Relaxed structures from a DFT study of an adlayer of SiF on Rh(100)

They can include metastable forms and reference structures, such as a clean host or a free molecule. Learned potentials proposed many of the starting structures, and made any amorphous part.

A slab (FRh80Si), relaxed in rev-vdW-DF2 with the first 48 atoms held:
82
Lattice="10.7803 0 0 0 10.7803 0 0 0 25" pbc="T T F"
Rh 0 0 6
Rh 2.695 0 6
Rh 5.39 0 6
Rh 8.085 0 6
Rh 0 2.695 6
Rh 2.695 2.695 6
Rh 5.39 2.695 6
Rh 8.085 2.695 6
Rh 0 5.39 6
Rh 2.695 5.39 6
Rh 5.39 5.39 6
Rh 8.085 5.39 6
Rh 0 8.085 6
Rh 2.695 8.085 6
Rh 5.39 8.085 6
Rh 8.085 8.085 6
Rh 1.347 1.347 7.906
Rh 4.043 1.347 7.906
Rh 6.738 1.347 7.906
Rh 9.433 1.347 7.906
Rh 1.347 4.043 7.906
Rh 4.043 4.043 7.906
Rh 6.738 4.043 7.906
Rh 9.433 4.043 7.906
Rh 1.347 6.738 7.906
Rh 4.043 6.738 7.906
Rh 6.738 6.738 7.906
Rh 9.433 6.738 7.906
Rh 1.347 9.433 7.906
Rh 4.043 9.433 7.906
Rh 6.738 9.433 7.906
Rh 9.433 9.433 7.906
Rh 0 0 9.811
Rh 2.695 0 9.811
Rh 5.39 0 9.811
Rh 8.085 0 9.811
Rh 0 2.695 9.811
Rh 2.695 2.695 9.811
Rh 5.39 2.695 9.811
Rh 8.085 2.695 9.811
Rh 0 5.39 9.811
Rh 2.695 5.39 9.811
Rh 5.39 5.39 9.811
Rh 8.085 5.39 9.811
Rh 0 8.085 9.811
Rh 2.695 8.085 9.811
Rh 5.39 8.085 9.811
Rh 8.085 8.085 9.811
Rh 1.347 1.349 11.738
Rh 6.737 1.345 11.735
Rh 4.05 1.355 11.718
Rh 9.425 1.355 11.72
Rh 1.347 4.043 11.739
Rh 4.039 4.043 11.735
Rh 6.738 4.043 11.727
Rh 9.435 4.043 11.735
Rh 1.347 6.737 11.738
Rh 4.05 6.73 11.719
Rh 6.737 6.741 11.735
Rh 9.425 6.73 11.719
Rh 1.347 9.433 11.746
Rh 4.044 9.433 11.738
Rh 6.738 9.433 11.739
Rh 9.432 9.433 11.738
Rh 2.715 0.019 13.604
Rh 5.395 0.007 13.556
Rh 8.082 0.006 13.556
Rh 10.761 0.02 13.602
Rh 2.703 2.699 13.556
Rh 5.391 2.694 13.554
Rh 8.087 2.695 13.554
Rh 10.776 2.7 13.556
Rh 2.702 5.386 13.556
Rh 5.391 5.391 13.554
Rh 8.087 5.391 13.554
Rh 10.775 5.386 13.556
Rh 2.716 8.065 13.604
Rh 5.395 8.079 13.556
Rh 8.082 8.079 13.556
Rh 10.762 8.066 13.603
Si 1.349 9.433 14.99
F 1.346 9.437 16.597

A slab (F3Rh80Si3), relaxed in rev-vdW-DF2 with the first 48 atoms held:
86
Lattice="10.7803 0 0 0 10.7803 0 0 0 25" pbc="T T F"
Rh 0 0 6
Rh 2.695 0 6
Rh 5.39 0 6
Rh 8.085 0 6
Rh 0 2.695 6
Rh 2.695 2.695 6
Rh 5.39 2.695 6
Rh 8.085 2.695 6
Rh 0 5.39 6
Rh 2.695 5.39 6
Rh 5.39 5.39 6
Rh 8.085 5.39 6
Rh 0 8.085 6
Rh 2.695 8.085 6
Rh 5.39 8.085 6
Rh 8.085 8.085 6
Rh 1.347 1.347 7.906
Rh 4.043 1.347 7.906
Rh 6.738 1.347 7.906
Rh 9.433 1.347 7.906
Rh 1.347 4.043 7.906
Rh 4.043 4.043 7.906
Rh 6.738 4.043 7.906
Rh 9.433 4.043 7.906
Rh 1.347 6.738 7.906
Rh 4.043 6.738 7.906
Rh 6.738 6.738 7.906
Rh 9.433 6.738 7.906
Rh 1.347 9.433 7.906
Rh 4.043 9.433 7.906
Rh 6.738 9.433 7.906
Rh 9.433 9.433 7.906
Rh 0 0 9.811
Rh 2.695 0 9.811
Rh 5.39 0 9.811
Rh 8.085 0 9.811
Rh 0 2.695 9.811
Rh 2.695 2.695 9.811
Rh 5.39 2.695 9.811
Rh 8.085 2.695 9.811
Rh 0 5.39 9.811
Rh 2.695 5.39 9.811
Rh 5.39 5.39 9.811
Rh 8.085 5.39 9.811
Rh 0 8.085 9.811
Rh 2.695 8.085 9.811
Rh 5.39 8.085 9.811
Rh 8.085 8.085 9.811
Rh 1.347 1.348 11.737
Rh 4.036 1.341 11.734
Rh 9.439 1.341 11.734
Rh 6.738 1.351 11.747
Rh 4.044 4.041 11.744
Rh 9.432 4.041 11.744
Rh 1.347 4.056 11.71
Rh 6.738 4.055 11.721
Rh 1.347 6.734 11.738
Rh 4.034 6.746 11.718
Rh 6.738 6.739 11.737
Rh 9.441 6.746 11.718
Rh 1.347 9.416 11.703
Rh 4.045 9.434 11.739
Rh 6.738 9.42 11.711
Rh 9.43 9.434 11.739
Rh 0.022 2.708 13.595
Rh 2.673 2.708 13.595
Rh 0.008 5.394 13.555
Rh 2.687 5.394 13.555
Rh 5.379 5.419 13.595
Rh 8.096 5.419 13.595
Rh 0.005 8.079 13.552
Rh 2.691 8.079 13.552
Rh 5.391 8.088 13.552
Rh 8.084 8.088 13.552
Rh 0.014 10.757 13.595
Rh 2.681 10.757 13.595
Rh 5.399 10.755 13.598
Rh 8.076 10.755 13.598
Rh 5.382 2.704 13.662
Rh 8.094 2.703 13.662
Si 4.028 1.334 15.012
Si 9.447 1.334 15.012
Si 6.738 4.068 15.034
F 3.999 1.307 16.614
F 9.476 1.307 16.614
F 6.738 4.124 16.634

A slab (F3Rh80Si3), relaxed in rev-vdW-DF2 with the first 48 atoms held:
86
Lattice="10.7803 0 0 0 10.7803 0 0 0 25" pbc="T T F"
Rh 0 0 6
Rh 2.695 0 6
Rh 5.39 0 6
Rh 8.085 0 6
Rh 0 2.695 6
Rh 2.695 2.695 6
Rh 5.39 2.695 6
Rh 8.085 2.695 6
Rh 0 5.39 6
Rh 2.695 5.39 6
Rh 5.39 5.39 6
Rh 8.085 5.39 6
Rh 0 8.085 6
Rh 2.695 8.085 6
Rh 5.39 8.085 6
Rh 8.085 8.085 6
Rh 1.347 1.347 7.906
Rh 4.043 1.347 7.906
Rh 6.738 1.347 7.906
Rh 9.433 1.347 7.906
Rh 1.347 4.043 7.906
Rh 4.043 4.043 7.906
Rh 6.738 4.043 7.906
Rh 9.433 4.043 7.906
Rh 1.347 6.738 7.906
Rh 4.043 6.738 7.906
Rh 6.738 6.738 7.906
Rh 9.433 6.738 7.906
Rh 1.347 9.433 7.906
Rh 4.043 9.433 7.906
Rh 6.738 9.433 7.906
Rh 9.433 9.433 7.906
Rh 0 0 9.811
Rh 2.695 0 9.811
Rh 5.39 0 9.811
Rh 8.085 0 9.811
Rh 0 2.695 9.811
Rh 2.695 2.695 9.811
Rh 5.39 2.695 9.811
Rh 8.085 2.695 9.811
Rh 0 5.39 9.811
Rh 2.695 5.39 9.811
Rh 5.39 5.39 9.811
Rh 8.085 5.39 9.811
Rh 0 8.085 9.811
Rh 2.695 8.085 9.811
Rh 5.39 8.085 9.811
Rh 8.085 8.085 9.811
Rh 1.346 1.347 11.744
Rh 4.043 1.347 11.706
Rh 6.739 1.348 11.743
Rh 9.433 1.347 11.718
Rh 4.047 4.04 11.739
Rh 6.731 4.05 11.725
Rh 9.432 4.042 11.743
Rh 1.355 4.051 11.729
Rh 1.345 6.742 11.739
Rh 4.043 6.738 11.699
Rh 6.74 6.734 11.738
Rh 9.433 6.737 11.706
Rh 1.354 9.426 11.725
Rh 4.039 9.435 11.738
Rh 6.73 9.425 11.729
Rh 9.434 9.434 11.744
Rh 5.361 0.011 13.597
Rh 2.724 2.684 13.597
Rh 5.389 2.696 13.554
Rh 8.068 2.713 13.595
Rh 2.718 5.413 13.595
Rh 5.393 5.387 13.551
Rh 8.084 5.391 13.554
Rh 10.769 5.419 13.597
Rh 0.001 8.084 13.554
Rh 2.692 8.088 13.551
Rh 5.368 8.063 13.595
Rh 8.096 8.056 13.597
Rh 0.018 10.763 13.595
Rh 2.696 10.779 13.554
Rh 0.001 2.696 13.663
Rh 8.084 10.779 13.664
Si 9.431 1.349 15.038
Si 1.366 4.059 15.01
Si 6.722 9.417 15.01
F 9.432 1.349 16.639
F 1.395 4.088 16.612
F 6.691 9.387 16.612

A slab (F3Rh80Si3), relaxed in rev-vdW-DF2 with the first 48 atoms held:
86
Lattice="10.7803 0 0 0 10.7803 0 0 0 25" pbc="T T F"
Rh 0 0 6
Rh 2.695 0 6
Rh 5.39 0 6
Rh 8.085 0 6
Rh 0 2.695 6
Rh 2.695 2.695 6
Rh 5.39 2.695 6
Rh 8.085 2.695 6
Rh 0 5.39 6
Rh 2.695 5.39 6
Rh 5.39 5.39 6
Rh 8.085 5.39 6
Rh 0 8.085 6
Rh 2.695 8.085 6
Rh 5.39 8.085 6
Rh 8.085 8.085 6
Rh 1.347 1.347 7.906
Rh 4.043 1.347 7.906
Rh 6.738 1.347 7.906
Rh 9.433 1.347 7.906
Rh 1.347 4.043 7.906
Rh 4.043 4.043 7.906
Rh 6.738 4.043 7.906
Rh 9.433 4.043 7.906
Rh 1.347 6.738 7.906
Rh 4.043 6.738 7.906
Rh 6.738 6.738 7.906
Rh 9.433 6.738 7.906
Rh 1.347 9.433 7.906
Rh 4.043 9.433 7.906
Rh 6.738 9.433 7.906
Rh 9.433 9.433 7.906
Rh 0 0 9.811
Rh 2.695 0 9.811
Rh 5.39 0 9.811
Rh 8.085 0 9.811
Rh 0 2.695 9.811
Rh 2.695 2.695 9.811
Rh 5.39 2.695 9.811
Rh 8.085 2.695 9.811
Rh 0 5.39 9.811
Rh 2.695 5.39 9.811
Rh 5.39 5.39 9.811
Rh 8.085 5.39 9.811
Rh 0 8.085 9.811
Rh 2.695 8.085 9.811
Rh 5.39 8.085 9.811
Rh 8.085 8.085 9.811
Rh 1.349 1.346 11.739
Rh 4.049 1.341 11.725
Rh 9.424 1.339 11.719
Rh 6.734 1.352 11.749
Rh 1.341 4.033 11.734
Rh 6.745 4.037 11.726
Rh 4.034 4.051 11.73
Rh 9.441 4.052 11.723
Rh 1.349 6.736 11.739
Rh 4.053 6.745 11.734
Rh 6.739 6.736 11.739
Rh 9.423 6.746 11.723
Rh 1.339 9.443 11.723
Rh 4.033 9.425 11.723
Rh 6.746 9.442 11.719
Rh 9.444 9.421 11.723
Rh 2.698 2.67 13.597
Rh 5.375 2.71 13.599
Rh 8.096 2.715 13.597
Rh 10.765 2.676 13.595
Rh 5.415 5.387 13.597
Rh 8.092 5.395 13.552
Rh 10.752 5.398 13.596
Rh 2.687 8.113 13.596
Rh 5.409 8.1 13.595
Rh 8.098 8.085 13.552
Rh 10.774 8.091 13.554
Rh 0 10.768 13.552
Rh 2.69 10.774 13.552
Rh 5.37 10.769 13.597
Rh 8.104 10.762 13.598
Rh 2.697 5.388 13.665
Si 6.742 1.343 14.996
Si 1.332 4.035 15.016
Si 4.051 6.753 15.016
F 6.74 1.345 16.599
F 1.301 4.003 16.618
F 4.082 6.784 16.618

A slab (F3Rh80Si3), relaxed in rev-vdW-DF2 with the first 48 atoms held:
86
Lattice="10.7803 0 0 0 10.7803 0 0 0 25" pbc="T T F"
Rh 0 0 6
Rh 2.695 0 6
Rh 5.39 0 6
Rh 8.085 0 6
Rh 0 2.695 6
Rh 2.695 2.695 6
Rh 5.39 2.695 6
Rh 8.085 2.695 6
Rh 0 5.39 6
Rh 2.695 5.39 6
Rh 5.39 5.39 6
Rh 8.085 5.39 6
Rh 0 8.085 6
Rh 2.695 8.085 6
Rh 5.39 8.085 6
Rh 8.085 8.085 6
Rh 1.347 1.347 7.906
Rh 4.043 1.347 7.906
Rh 6.738 1.347 7.906
Rh 9.433 1.347 7.906
Rh 1.347 4.043 7.906
Rh 4.043 4.043 7.906
Rh 6.738 4.043 7.906
Rh 9.433 4.043 7.906
Rh 1.347 6.738 7.906
Rh 4.043 6.738 7.906
Rh 6.738 6.738 7.906
Rh 9.433 6.738 7.906
Rh 1.347 9.433 7.906
Rh 4.043 9.433 7.906
Rh 6.738 9.433 7.906
Rh 9.433 9.433 7.906
Rh 0 0 9.811
Rh 2.695 0 9.811
Rh 5.39 0 9.811
Rh 8.085 0 9.811
Rh 0 2.695 9.811
Rh 2.695 2.695 9.811
Rh 5.39 2.695 9.811
Rh 8.085 2.695 9.811
Rh 0 5.39 9.811
Rh 2.695 5.39 9.811
Rh 5.39 5.39 9.811
Rh 8.085 5.39 9.811
Rh 0 8.085 9.811
Rh 2.695 8.085 9.811
Rh 5.39 8.085 9.811
Rh 8.085 8.085 9.811
Rh 4.029 1.348 11.713
Rh 6.738 1.348 11.741
Rh 9.447 1.348 11.713
Rh 1.348 4.043 11.736
Rh 4.051 4.05 11.727
Rh 9.424 4.05 11.727
Rh 1.348 6.738 11.739
Rh 4.027 6.738 11.71
Rh 6.738 6.738 11.736
Rh 9.448 6.738 11.71
Rh 1.348 9.432 11.736
Rh 4.051 9.425 11.727
Rh 9.424 9.425 11.727
Rh 1.348 1.347 11.752
Rh 6.738 4.04 11.751
Rh 6.738 9.435 11.751
Rh 5.373 0.012 13.6
Rh 8.102 0.012 13.6
Rh 2.71 2.711 13.601
Rh 5.373 2.683 13.6
Rh 8.102 2.683 13.6
Rh 10.766 2.711 13.601
Rh 2.697 5.401 13.553
Rh 5.367 5.404 13.601
Rh 8.109 5.404 13.6
Rh 10.779 5.402 13.553
Rh 2.697 8.074 13.553
Rh 5.367 8.072 13.601
Rh 8.109 8.072 13.601
Rh 10.779 8.074 13.553
Rh 2.71 10.764 13.601
Rh 10.765 10.764 13.601
Si 1.348 1.348 15
Si 6.738 4.049 14.996
Si 6.738 9.426 14.996
F 1.349 1.348 16.603
F 6.739 4.046 16.599
F 6.738 9.431 16.599

A slab (F6Rh80Si6), relaxed in rev-vdW-DF2 with the first 48 atoms held:
92
Lattice="10.7803 0 0 0 10.7803 0 0 0 25" pbc="T T F"
Rh 0 0 6
Rh 2.695 0 6
Rh 5.39 0 6
Rh 8.085 0 6
Rh 0 2.695 6
Rh 2.695 2.695 6
Rh 5.39 2.695 6
Rh 8.085 2.695 6
Rh 0 5.39 6
Rh 2.695 5.39 6
Rh 5.39 5.39 6
Rh 8.085 5.39 6
Rh 0 8.085 6
Rh 2.695 8.085 6
Rh 5.39 8.085 6
Rh 8.085 8.085 6
Rh 1.347 1.347 7.906
Rh 4.043 1.347 7.906
Rh 6.738 1.347 7.906
Rh 9.433 1.347 7.906
Rh 1.347 4.043 7.906
Rh 4.043 4.043 7.906
Rh 6.738 4.043 7.906
Rh 9.433 4.043 7.906
Rh 1.347 6.738 7.906
Rh 4.043 6.738 7.906
Rh 6.738 6.738 7.906
Rh 9.433 6.738 7.906
Rh 1.347 9.433 7.906
Rh 4.043 9.433 7.906
Rh 6.738 9.433 7.906
Rh 9.433 9.433 7.906
Rh 0 0 9.811
Rh 2.695 0 9.811
Rh 5.39 0 9.811
Rh 8.085 0 9.811
Rh 0 2.695 9.811
Rh 2.695 2.695 9.811
Rh 5.39 2.695 9.811
Rh 8.085 2.695 9.811
Rh 0 5.39 9.811
Rh 2.695 5.39 9.811
Rh 5.39 5.39 9.811
Rh 8.085 5.39 9.811
Rh 0 8.085 9.811
Rh 2.695 8.085 9.811
Rh 5.39 8.085 9.811
Rh 8.085 8.085 9.811
Rh 1.347 1.346 11.746
Rh 4.037 1.355 11.709
Rh 9.438 1.353 11.709
Rh 1.354 4.049 11.699
Rh 4.042 4.043 11.745
Rh 6.73 4.049 11.709
Rh 9.431 4.042 11.746
Rh 1.349 6.737 11.745
Rh 4.036 6.731 11.699
Rh 6.739 6.738 11.746
Rh 9.44 6.732 11.709
Rh 1.353 9.425 11.709
Rh 4.043 9.434 11.746
Rh 6.732 9.427 11.709
Rh 6.737 1.349 11.752
Rh 9.434 9.432 11.752
Rh 0.002 0.006 13.646
Rh 2.695 0 13.649
Rh 8.085 0 13.642
Rh 0.015 2.71 13.589
Rh 2.676 2.716 13.591
Rh 8.091 2.697 13.646
Rh 0.021 5.371 13.591
Rh 2.695 5.39 13.552
Rh 5.369 5.409 13.591
Rh 8.085 5.39 13.649
Rh 2.714 8.064 13.591
Rh 5.375 8.07 13.589
Rh 8.079 8.084 13.646
Rh 5.388 10.774 13.646
Rh 5.377 2.708 13.653
Rh 0.013 8.072 13.652
Si 4.035 1.353 15.047
Si 9.438 1.353 15.046
Si 6.732 4.05 15.047
Si 9.438 6.73 15.047
Si 1.355 9.427 15.047
Si 6.732 9.427 15.046
F 4.008 1.374 16.645
F 9.461 1.377 16.644
F 6.71 4.075 16.645
F 9.46 6.704 16.645
F 1.379 9.405 16.645
F 6.709 9.404 16.644

A slab (F6Rh80Si6), relaxed in rev-vdW-DF2 with the first 48 atoms held:
92
Lattice="10.7803 0 0 0 10.7803 0 0 0 25" pbc="T T F"
Rh 0 0 6
Rh 2.695 0 6
Rh 5.39 0 6
Rh 8.085 0 6
Rh 0 2.695 6
Rh 2.695 2.695 6
Rh 5.39 2.695 6
Rh 8.085 2.695 6
Rh 0 5.39 6
Rh 2.695 5.39 6
Rh 5.39 5.39 6
Rh 8.085 5.39 6
Rh 0 8.085 6
Rh 2.695 8.085 6
Rh 5.39 8.085 6
Rh 8.085 8.085 6
Rh 1.347 1.347 7.906
Rh 4.043 1.347 7.906
Rh 6.738 1.347 7.906
Rh 9.433 1.347 7.906
Rh 1.347 4.043 7.906
Rh 4.043 4.043 7.906
Rh 6.738 4.043 7.906
Rh 9.433 4.043 7.906
Rh 1.347 6.738 7.906
Rh 4.043 6.738 7.906
Rh 6.738 6.738 7.906
Rh 9.433 6.738 7.906
Rh 1.347 9.433 7.906
Rh 4.043 9.433 7.906
Rh 6.738 9.433 7.906
Rh 9.433 9.433 7.906
Rh 0 0 9.811
Rh 2.695 0 9.811
Rh 5.39 0 9.811
Rh 8.085 0 9.811
Rh 0 2.695 9.811
Rh 2.695 2.695 9.811
Rh 5.39 2.695 9.811
Rh 8.085 2.695 9.811
Rh 0 5.39 9.811
Rh 2.695 5.39 9.811
Rh 5.39 5.39 9.811
Rh 8.085 5.39 9.811
Rh 0 8.085 9.811
Rh 2.695 8.085 9.811
Rh 5.39 8.085 9.811
Rh 8.085 8.085 9.811
Rh 1.347 1.35 11.747
Rh 4.043 1.335 11.721
Rh 6.738 1.35 11.747
Rh 9.433 1.335 11.721
Rh 1.348 4.043 11.699
Rh 6.738 4.043 11.699
Rh 1.347 6.736 11.747
Rh 6.738 6.736 11.747
Rh 4.043 6.75 11.721
Rh 9.433 6.75 11.721
Rh 1.347 9.433 11.685
Rh 4.043 9.433 11.739
Rh 6.738 9.433 11.686
Rh 9.433 9.433 11.739
Rh 4.043 4.043 11.752
Rh 9.433 4.043 11.752
Rh 0.004 2.689 13.646
Rh 2.691 2.689 13.646
Rh 5.394 2.689 13.646
Rh 8.082 2.689 13.647
Rh 0.004 5.396 13.646
Rh 2.692 5.396 13.647
Rh 5.394 5.396 13.646
Rh 8.082 5.396 13.646
Rh 0.012 8.107 13.588
Rh 2.683 8.107 13.588
Rh 5.402 8.107 13.588
Rh 8.074 8.107 13.588
Rh 0.012 10.758 13.589
Rh 2.683 10.758 13.588
Rh 5.402 10.758 13.588
Rh 8.074 10.758 13.588
Si 4.042 1.328 15.027
Si 9.433 1.329 15.027
Si 4.042 6.757 15.027
Si 9.433 6.757 15.027
Si 1.348 4.043 15.064
Si 6.738 4.043 15.064
F 4.042 1.282 16.625
F 9.433 1.282 16.625
F 4.042 6.803 16.625
F 9.434 6.804 16.625
F 1.347 4.043 16.662
F 6.738 4.043 16.662

A slab (F6Rh80Si6), relaxed in rev-vdW-DF2 with the first 48 atoms held:
92
Lattice="10.7803 0 0 0 10.7803 0 0 0 25" pbc="T T F"
Rh 0 0 6
Rh 2.695 0 6
Rh 5.39 0 6
Rh 8.085 0 6
Rh 0 2.695 6
Rh 2.695 2.695 6
Rh 5.39 2.695 6
Rh 8.085 2.695 6
Rh 0 5.39 6
Rh 2.695 5.39 6
Rh 5.39 5.39 6
Rh 8.085 5.39 6
Rh 0 8.085 6
Rh 2.695 8.085 6
Rh 5.39 8.085 6
Rh 8.085 8.085 6
Rh 1.347 1.347 7.906
Rh 4.043 1.347 7.906
Rh 6.738 1.347 7.906
Rh 9.433 1.347 7.906
Rh 1.347 4.043 7.906
Rh 4.043 4.043 7.906
Rh 6.738 4.043 7.906
Rh 9.433 4.043 7.906
Rh 1.347 6.738 7.906
Rh 4.043 6.738 7.906
Rh 6.738 6.738 7.906
Rh 9.433 6.738 7.906
Rh 1.347 9.433 7.906
Rh 4.043 9.433 7.906
Rh 6.738 9.433 7.906
Rh 9.433 9.433 7.906
Rh 0 0 9.811
Rh 2.695 0 9.811
Rh 5.39 0 9.811
Rh 8.085 0 9.811
Rh 0 2.695 9.811
Rh 2.695 2.695 9.811
Rh 5.39 2.695 9.811
Rh 8.085 2.695 9.811
Rh 0 5.39 9.811
Rh 2.695 5.39 9.811
Rh 5.39 5.39 9.811
Rh 8.085 5.39 9.811
Rh 0 8.085 9.811
Rh 2.695 8.085 9.811
Rh 5.39 8.085 9.811
Rh 8.085 8.085 9.811
Rh 1.348 1.346 11.747
Rh 4.043 1.348 11.715
Rh 6.738 1.349 11.747
Rh 9.433 1.347 11.715
Rh 1.348 4.043 11.688
Rh 4.044 4.043 11.747
Rh 6.737 4.042 11.699
Rh 9.431 4.043 11.746
Rh 1.348 6.739 11.746
Rh 4.042 6.738 11.715
Rh 6.738 6.736 11.747
Rh 9.433 6.738 11.715
Rh 1.347 9.433 11.699
Rh 4.041 9.432 11.747
Rh 6.738 9.433 11.688
Rh 9.435 9.433 11.746
Rh 2.699 0.004 13.649
Rh 10.777 0.004 13.648
Rh 0.018 2.713 13.588
Rh 2.677 2.713 13.588
Rh 5.386 2.691 13.648
Rh 8.089 2.691 13.648
Rh 0.018 5.372 13.588
Rh 2.677 5.371 13.589
Rh 5.386 5.394 13.648
Rh 8.089 5.394 13.649
Rh 2.699 8.082 13.648
Rh 5.409 8.104 13.588
Rh 8.067 8.103 13.588
Rh 10.777 8.082 13.647
Rh 5.409 10.762 13.589
Rh 8.067 10.762 13.588
Si 4.043 1.347 15.031
Si 9.432 1.346 15.031
Si 4.042 6.737 15.031
Si 9.433 6.737 15.03
Si 6.739 4.043 15.063
Si 1.348 9.434 15.062
F 4.044 1.346 16.629
F 9.432 1.346 16.63
F 4.042 6.737 16.63
F 9.434 6.736 16.629
F 6.738 4.042 16.661
F 1.347 9.433 16.66

A slab (F6Rh80Si6), relaxed in rev-vdW-DF2 with the first 48 atoms held:
92
Lattice="10.7803 0 0 0 10.7803 0 0 0 25" pbc="T T F"
Rh 0 0 6
Rh 2.695 0 6
Rh 5.39 0 6
Rh 8.085 0 6
Rh 0 2.695 6
Rh 2.695 2.695 6
Rh 5.39 2.695 6
Rh 8.085 2.695 6
Rh 0 5.39 6
Rh 2.695 5.39 6
Rh 5.39 5.39 6
Rh 8.085 5.39 6
Rh 0 8.085 6
Rh 2.695 8.085 6
Rh 5.39 8.085 6
Rh 8.085 8.085 6
Rh 1.347 1.347 7.906
Rh 4.043 1.347 7.906
Rh 6.738 1.347 7.906
Rh 9.433 1.347 7.906
Rh 1.347 4.043 7.906
Rh 4.043 4.043 7.906
Rh 6.738 4.043 7.906
Rh 9.433 4.043 7.906
Rh 1.347 6.738 7.906
Rh 4.043 6.738 7.906
Rh 6.738 6.738 7.906
Rh 9.433 6.738 7.906
Rh 1.347 9.433 7.906
Rh 4.043 9.433 7.906
Rh 6.738 9.433 7.906
Rh 9.433 9.433 7.906
Rh 0 0 9.811
Rh 2.695 0 9.811
Rh 5.39 0 9.811
Rh 8.085 0 9.811
Rh 0 2.695 9.811
Rh 2.695 2.695 9.811
Rh 5.39 2.695 9.811
Rh 8.085 2.695 9.811
Rh 0 5.39 9.811
Rh 2.695 5.39 9.811
Rh 5.39 5.39 9.811
Rh 8.085 5.39 9.811
Rh 0 8.085 9.811
Rh 2.695 8.085 9.811
Rh 5.39 8.085 9.811
Rh 8.085 8.085 9.811
Rh 4.056 1.349 11.704
Rh 9.419 1.349 11.704
Rh 1.347 1.352 11.735
Rh 1.348 4.027 11.723
Rh 4.042 4.045 11.74
Rh 6.738 4.026 11.727
Rh 9.433 4.045 11.74
Rh 1.347 6.739 11.748
Rh 4.045 6.745 11.704
Rh 6.738 6.736 11.739
Rh 9.43 6.745 11.704
Rh 1.347 9.449 11.72
Rh 4.029 9.422 11.722
Rh 6.738 9.445 11.705
Rh 9.446 9.422 11.722
Rh 6.738 1.346 11.76
Rh 2.704 0.022 13.582
Rh 10.771 0.022 13.582
Rh 2.699 2.678 13.59
Rh 10.777 2.678 13.59
Rh 2.699 5.386 13.642
Rh 5.382 5.406 13.633
Rh 8.094 5.406 13.633
Rh 10.776 5.386 13.642
Rh 2.708 8.102 13.649
Rh 5.404 8.098 13.578
Rh 8.071 8.098 13.578
Rh 10.767 8.102 13.649
Rh 5.367 10.747 13.579
Rh 8.108 10.747 13.579
Rh 5.363 2.683 13.695
Rh 8.113 2.683 13.695
Si 6.738 1.218 15.021
Si 1.347 4.037 15.031
Si 6.738 4.141 15.05
Si 4.043 6.749 15.046
Si 9.433 6.749 15.046
Si 1.347 9.453 15.027
F 6.737 1.143 16.619
F 1.347 3.988 16.628
F 6.738 4.17 16.648
F 4.08 6.769 16.644
F 9.395 6.769 16.644
F 1.348 9.51 16.625

A slab (F9Rh80Si9), relaxed in rev-vdW-DF2 with the first 48 atoms held:
98
Lattice="10.7803 0 0 0 10.7803 0 0 0 25" pbc="T T F"
Rh 0 0 6
Rh 2.695 0 6
Rh 5.39 0 6
Rh 8.085 0 6
Rh 0 2.695 6
Rh 2.695 2.695 6
Rh 5.39 2.695 6
Rh 8.085 2.695 6
Rh 0 5.39 6
Rh 2.695 5.39 6
Rh 5.39 5.39 6
Rh 8.085 5.39 6
Rh 0 8.085 6
Rh 2.695 8.085 6
Rh 5.39 8.085 6
Rh 8.085 8.085 6
Rh 1.347 1.347 7.906
Rh 4.043 1.347 7.906
Rh 6.738 1.347 7.906
Rh 9.433 1.347 7.906
Rh 1.347 4.043 7.906
Rh 4.043 4.043 7.906
Rh 6.738 4.043 7.906
Rh 9.433 4.043 7.906
Rh 1.347 6.738 7.906
Rh 4.043 6.738 7.906
Rh 6.738 6.738 7.906
Rh 9.433 6.738 7.906
Rh 1.347 9.433 7.906
Rh 4.043 9.433 7.906
Rh 6.738 9.433 7.906
Rh 9.433 9.433 7.906
Rh 0 0 9.811
Rh 2.695 0 9.811
Rh 5.39 0 9.811
Rh 8.085 0 9.811
Rh 0 2.695 9.811
Rh 2.695 2.695 9.811
Rh 5.39 2.695 9.811
Rh 8.085 2.695 9.811
Rh 0 5.39 9.811
Rh 2.695 5.39 9.811
Rh 5.39 5.39 9.811
Rh 8.085 5.39 9.811
Rh 0 8.085 9.811
Rh 2.695 8.085 9.811
Rh 5.39 8.085 9.811
Rh 8.085 8.085 9.811
Rh 1.352 1.343 11.738
Rh 4.043 1.333 11.715
Rh 6.733 1.343 11.738
Rh 9.433 1.351 11.684
Rh 1.345 4.043 11.684
Rh 4.043 4.043 11.734
Rh 6.741 4.043 11.684
Rh 9.433 4.043 11.738
Rh 1.352 6.742 11.738
Rh 6.733 6.742 11.738
Rh 9.433 6.735 11.684
Rh 4.043 6.752 11.715
Rh 1.362 9.433 11.715
Rh 6.723 9.433 11.715
Rh 9.433 9.433 11.734
Rh 4.043 9.433 11.768
Rh 8.101 0.013 13.613
Rh 10.765 0.013 13.613
Rh -0.001 2.696 13.621
Rh 2.682 2.71 13.613
Rh 5.403 2.711 13.613
Rh 8.086 2.696 13.621
Rh -0.001 5.389 13.621
Rh 2.682 5.375 13.613
Rh 5.403 5.375 13.613
Rh 8.086 5.389 13.621
Rh 8.101 8.072 13.613
Rh 10.765 8.072 13.613
Rh 2.663 0.032 13.789
Rh 5.422 0.032 13.789
Rh 2.663 8.054 13.789
Rh 5.422 8.054 13.789
Si 9.433 1.365 15.046
Si 1.33 4.043 15.046
Si 6.756 4.043 15.046
Si 9.433 6.72 15.046
Si 4.043 1.536 15.092
Si 4.043 6.55 15.092
Si 1.159 9.433 15.092
Si 4.043 9.433 15.093
Si 6.926 9.433 15.092
F 9.433 1.353 16.643
F 1.342 4.042 16.643
F 6.744 4.043 16.643
F 9.433 6.732 16.643
F 4.043 1.624 16.686
F 4.043 6.461 16.686
F 1.071 9.433 16.686
F 4.043 9.433 16.692
F 7.014 9.433 16.686
